First-principles data

We ran r²SCAN on a sheet of Y3ICl2 (remark: doubtful: the cell and its end members may not have kept one structure) and found that its ΔE_mix vs. isostructural 2D YCl and 2D YI is -12.92 meV per atom.